Calculated properties

Crystal	Space group	Functional	Result
Ba2Pd2Sn	C2/c	r²SCAN	barium electric field gradient (Vzz) -10.8 ×10²¹ V/m²; electric field gradient asymmetry η at the barium nucleus 0.78; Ba quadrupolar coupling constant CQ (absolute value) 61.8 MHz; highest nuclear quadrupole resonance frequency of barium 33.9 MHz; palladium electric field gradient (Vzz) 13.2 ×10²¹ V/m²; electric field gradient asymmetry η at the palladium nucleus 0.11
CoPtZnGa	F-43m	r²SCAN	E_form -0.40 eV per atom
Sc6Sn2BiTe3	C2/m	r2SCAN+rVV10	N_3d(EF) of Sc in states/(eV·Sc atom) 0.40; N_5s(EF) of Sn in states/(eV·Sn atom) 0.001; N_5p(EF) of Sn in states/(eV·Sn atom) 0.098; N_6s(EF) of Bi in states/(eV·Bi atom) 0.002; N_6p(EF) of Bi in states/(eV·Bi atom) 0.068; N_5s(EF) of Te in states/(eV·Te atom) 0.002
Mg2CuZn2	Pmmn	r²SCAN	plasma frequency ωp 6.61 eV; Fermi velocity vF (rms) 9.88 ×10⁵ m/s; λ × ρ0 11.8 ×10⁻¹⁶ Ω m²; minimum plasma frequency 5.85 eV; highest plasma frequency ωp in any direction 7.57 eV; ρ0λ along the best axis 9.26 ×10⁻¹⁶ Ω m²
Ba3ZnGa2	Cmmm	r²SCAN	width of the hyperbolic region 0.00 eV; average interband contribution to Im(ε) in the 800–2500 nm range 33
CuF2	P42/mnm	r2SCAN+U	first-neighbor distance r(Cu–F) 1.88 angstrom
K2GdCl5	Pnma	r2SCAN+rVV10	calculated electronic band gap 4.00 eV
C12H12CoN4O4	C2/c	r2SCAN+rVV10	magnetic transition temperature from mean-field theory (MFT) 42 K; Curie-Weiss temperature θCW -42 K; width of the magnon spectrum 7.2 meV; highest magnon speed 6.0 km/s